We ran HSE06 (on a learned potential's structures, which DFT didn't relax again where its forces were small, with any size correction from that potential's own relaxations, and in HSE06's lattice) on 4H-silicon carbide (ion: Cu, by: interstitial, directions: 1) (remark: here with no correction for the supercell's size) and found that its HSE06-calculated migration energy E$_m$ of Cu_i along the easiest route is 1.67 eV.

We ran a search for hops corrected in HSE06 (with a learned potential, which alone relaxed some or all structures) on monoclinic Ni$_9$V$_2$O$_{12}$ in C2/m (ion: Cu, by: interstitial, directions: 1) (remark: here with no correction for the supercell's size) and found that its HSE06-calculated migration energy E$_m$ of Cu_i along the easiest route is 3.30 eV.

We ran HSE06 (on a learned potential's structures, which DFT didn't relax again where its forces were small, with any size correction from that potential's own relaxations, and in HSE06's lattice) on monoclinic scandium borate in C2/c (ion: Cu, by: interstitial, directions: 1) and found that its HSE06-calculated migration energy E$_m$ of Cu_i along the easiest route is 1.67 eV.

We ran HSE06 (on a learned potential's structures, which DFT didn't relax again where its forces were small, with any size correction from that potential's own relaxations, and in HSE06's lattice) on cubic Sr$_3$Ti$_2$Ta$_2$O$_{12}$ in Pn$\bar{3}$m (ion: Cu, by: interstitial, directions: 1) (remark: here with no correction for the supercell's size) and found that its HSE06-calculated migration energy E$_m$ of Cu_i along the easiest route is 3.88 eV.

When alpha-alumina in R$\bar{3}$c (ion: Cu, by: interstitial, directions: 1) is calculated with HSE06 (on a learned potential's structures, which DFT didn't relax again where its forces were small, with any size correction from that potential's own relaxations, and in HSE06's lattice), the HSE06-calculated migration energy E$_m$ of Cu_i along the easiest route is 1.88 eV.

We ran a search for hops corrected in HSE06 (with a learned potential, which alone relaxed some or all structures) on orthorhombic CdV$_2$O$_4$(OH)$_2$ in Pnma (ion: Cu, by: interstitial, directions: 1) (remark: here with no correction for the supercell's size) and found that its HSE06-calculated migration energy E$_m$ of Cu_i along the easiest route is 0.82 eV.

When orthorhombic CaTiV$_2$O$_7$ in Pnma (ion: Cu, by: interstitial, directions: 1) is calculated with a search for hops corrected in HSE06 (with a learned potential, which alone relaxed some or all structures) (remark: here with no correction for the supercell's size), the HSE06-calculated migration energy E$_m$ of Cu_i along the easiest route is 0.67 eV.

We ran a search for hops corrected in HSE06 (with a learned potential, which alone relaxed some or all structures) on Ca6Y2O9 in P-31m (ion: Cu, by: interstitial, directions: 1) and found that its HSE06-calculated migration energy E$_m$ of Cu_i along the easiest route is 3.49 eV.

We ran a search for hops corrected in HSE06 (with a learned potential, which alone relaxed some or all structures) on orthorhombic strontium indate in Pnma and found that its HSE06-calculated migration energy E$_m$ of Cu_i along the easiest route is 0.52 eV.

We ran HSE06 (on a learned potential's structures, which DFT didn't relax again where its forces were small, with any size correction from that potential's own relaxations, and in HSE06's lattice) on Aurivillius-phase Bi$_2$W$_2$O$_9$ in Pbcn and found that its HSE06-calculated migration energy E$_m$ of Cu_i along the easiest route is 0.75 eV.